Calculated properties

Calculations on a neutral V vacancy in Mn3VS4 (space group R-3m) (V-rich) with r²SCAN+rVV10 yield a formation energy of 1.53 eV.
Calculations on a neutral Va(O) center in VO2(B) (space group C2/m) (μ_O at the O-rich limit) with DFT (r2SCAN) yield a formation energy of 3.67 eV.
Calculations on a neutral Va(O) center in ZrMoO4 (space group I41/amd) (μ_O at the O-rich limit) with r²SCAN+U yield a formation energy of 4.23 eV.
With DFT (r2SCAN), we obtain for a neutral Va(O) center in KDyP2O7·2H2O (space group P21/c) (μ_O at the O-rich limit) a formation energy of 3.11 eV.
Calculations on a neutral Va(O) center in Li2Mg3Ni2AlO8 (space group P-1) (μ_O at the O-rich limit) with r²SCAN+U yield a formation energy of 2.70 eV.
With DFT (r2SCAN), we obtain for a neutral Va(O) center in Sc2In(AsO4)3 (space group Imma) (μ_O at the O-rich limit) a formation energy of 2.44 eV.
With DFT (r2SCAN), we obtain for a neutral Si vacancy in Lu8Si4O19 (space group P1) (Si-rich) a formation energy of 1.74 eV.
Calculations on a neutral Va(Te) center in HfGe2MoTe3O2F16 (space group C2) (μ_Te at the Te-rich limit) with r²SCAN+rVV10 yield a formation energy of 1.67 eV.
Calculations on a neutral Va(Te) center in Li7BiTe2 (space group Immm) (μ_Te at the Te-rich limit) with r²SCAN+rVV10 yield a formation energy of 4.29 eV.
Calculations on a neutral Va(Fe) center in Fe3NiAl4 (space group P4/mmm) (μ_Fe at the Fe-rich limit) with DFT (r2SCAN) yield a formation energy of 0.50 eV.
With DFT (r2SCAN), we obtain for a neutral Va(Cu) center in Pa2CuAu3 (space group Pmm2) (μ_Cu at the Cu-rich limit) a formation energy of 0.58 eV.
With r²SCAN+rVV10, we obtain for a neutral Va(Te) center in In2SbTe (space group P4/mmm) (μ_Te at the Te-rich limit) a formation energy of 1.83 eV.